## SrLa₂Y₂O₇ (Cmc2₁, orthorhombic)
hybrid DFT (HSE06) results
formation energy per atom: -3.44 eV per atom